DFT results

With MACE-MPA-0 (machine-learned potential), we obtain for W substituting for Cr in CrB in Cmcm (1 in 12) a ΔE_sub of 0.75 eV.

With PBE+D3(BJ), we obtain for the Cu (001) surface (slab thickness = 10.7 Å) a D(E) averaged from about 0.2 eV below to about 0.2 eV above EF of 0.292 states/eV per atom.

With SevenNet-0 (machine-learned potential), we obtain for a neutral In-site vacancy in Cu₂InGaO₄ in P3̄m1, #164 (relative to the pure elements, supercell of 32 atoms) an energy of formation of 5.03 eV.

Calculations on the MnFe₂ (001) surface in Fmmm, #69 (slab thickness = 6.0 Å) with PBE yield a net magnetization of 1.81 μB per atom.